Formula & Space group & Case & Theory & Remark & Result \\
\hline
PtPdSi & P4/nmm & - & r2SCAN & - & lattice constant a 3.819 Å; c lattice constant 6.206 Å; calculated density 12.09 g/cm3; mean nearest-neighbour (NN) spacing 2.346 Å; average distance between Si and its 9 nearest neighbours 2.602 Å \\
Ta2Cr3Co & R-3m & - & AM05 & doubtful & magnetic moment per atom 0.1 Bohr magnetons per atom \\
trigonal Zr₃Hf₃Ge₂N & P3̄1m & 2:2 superlattice & r2SCAN & - & formation enthalpy -0.6 eV per atom \\
TiAg3 & Pmmn & - & LDA & - & electronic DOS in a window of about ±0.4 eV centered on the Fermi energy 0.760 states/eV per atom \\
orthorhombic Sc-Ru-Ga compound ScRuGa & Imma & - & MS-PBEl & - & electronic DOS in a window of about ±0.4 eV centered on the Fermi energy 0.713 states/eV per atom \\
monoclinic ordered TaTeSe₁.₅S₁.₅ & Pm & 1:1 superlattice & HSE06 & - & electronic DOS in a window of about ±0.4 eV centered on the Fermi energy 0.223 states/eV per atom \\
trigonal Mo₂VTiSe₄Te₄ & P3m1 & 1:1 superlattice & rev-vdW-DF2 & - & magnetic moment per atom 0.1 Bohr magnetons per atom \\
tetragonal V-Rh compound VRh & P4/mmm & - & PBEsol & - & formation enthalpy -0.4 eV per atom \\
orthorhombic RbTlF₂ (rubidium thallium fluoride) & Amm2 & 1:1 superlattice & r2SCAN+rVV10 & - & CBM effective mass 0.44 mₑ \\
orthorhombic FeRuN₄ (iron ruthenium nitride) & P2₁2₁2 & 2:2 superlattice & PET-OMat-S (machine-learned potential) & - & volume per atom 8 Å³ per atom \\
Hf3Zr3MnInBi & P3 & 2 + 2 superlattice & MACE-MPA-0 (machine-learned potential) & - & formation enthalpy -0.2 eV per atom \\
trigonal ordered Hf₀.₅Ti₀.₅Br₁.₅Cl₁.₅ & P31m & 3:3 superlattice & r2SCAN+D3(BJ) & doubtful: the k-mesh, or the interpolation on it, may be too coarse & spin polarization near EF 64.00 %; maximum local spin moment 1.222 Bohr magnetons \\
tetragonal Ti₄CO₂N & P4/mmm & 2:2 superlattice & r2SCAN & - & calculated density 5.307 g/cm3; mean nearest-neighbour (NN) spacing 2.127 Å; lattice constant a 3.022 Å; c lattice constant 17.10 Å; average distance between C and its 6 nearest neighbours 2.136 Å; average distance between N and its 6 nearest neighbours 2.137 Å \\
tetragonal Y-Cu-Ni-In compound YCu₂Ni₂In & P4̄m2 & 2:2 superlattice & r2SCAN & - & calculated energy gap 0.0 eV \\
monoclinic Mg₄HgCdS₂Te₃Se & Cm & 2:2 superlattice & r2SCAN & - & hole conductivity effective mass (directional harmonic mean) 0.334 mₑ \\
YSeS & Pmmm & 1 + 1 superlattice & LDA & doubtful: it includes the strain energy of another functional's geometry & formation enthalpy -1.7 eV per atom \\
trigonal LiYbAg₂P₂ (lithium ytterbium silver phosphide) & P3̄m1 & - & PBEsol & - & volume per atom 17 Å³ per atom \\
Hf3Ti3Al2 & Pmm2 & 1 + 1 superlattice & PBEsol & - & formation enthalpy -0.2 eV per atom \\
monoclinic TaNbB₃ (tantalum niobium boride) & C2/m & 2:2 superlattice & r2SCAN & - & formation enthalpy -0.8 eV per atom \\
orthorhombic ordered SrSe₀.₂₅S₀.₂₅Te₀.₅ & Pmm2 & - & HSE06 & - & volume per atom 33 Å³ per atom \\
monoclinic Hf-V-Mo compound Hf₈VMo & P2₁/m & 2:2 superlattice & r2SCAN & - & volume per atom 21 Å³ per atom \\
monoclinic HgIn₄SeTeS & P2/m & 1:1 superlattice & LDA & doubtful: it includes the strain energy of another functional's geometry & formation enthalpy -0.4 eV per atom \\
monoclinic AuAgGeO₂ & C2/c & - & r2SCAN & - & volume per atom 16 Å³ per atom \\
trigonal ZnMnSr₂O₂SeS & P3m1 & 2:2 superlattice & HSE06 & - & R at 589 nm 13.65 %; refractive index at 589 nm 2.172; absorption index k at 589 nm 0.004; refractive index at 193 nm 2.527; absorption index k at 193 nm 0.880 \\
tetragonal ordered Sn₀.₅Ge₀.₅Se₂ & I4̄ & 3:3 superlattice & GW (G0W0@r2SCAN) & - & calculated energy gap 2.6 eV \\
Sr2CaMgCd2Sb2As2 & Cm & - & r2SCAN & - & hole conductivity effective mass (directional harmonic mean) 0.199 mₑ \\
PdNiIn2Bi & P3m1 & - & mBEEF & doubtful: it includes the strain energy of another functional's geometry & formation enthalpy -0.2 eV per atom \\
orthorhombic Co-Ni-Pt compound Co₄NiPt & Pmn2₁ & 2:2 superlattice & PBEsol+DMFT & - & largest screened d-shell local moment in the paramagnetic phase 0.938 Bohr magnetons; highest instantaneous on-site magnetic moment of the d electrons 1.672 Bohr magnetons; quasiparticle mass renormalization 2.369 \\
tetragonal ordered InSb₀.₅As₀.₅ & P4/mmm & 3:3 superlattice & r2SCAN & - & bulk modulus K 61 GPa \\
triclinic PdIr₂CoSi₂Ge₂ & P1 & 2:2 superlattice & SevenNet-l3i5 (machine-learned potential) & - & volume per atom 15 Å³ per atom \\
Y2AuPb & P21/m & - & r2SCAN & - & volume per atom 27 Å³ per atom \\
trigonal YBiIn₂O₆ (yttrium bismuth indium oxide) & P3̄m1 & 1:1 superlattice & PBEsol & - & formation enthalpy -2.0 eV per atom \\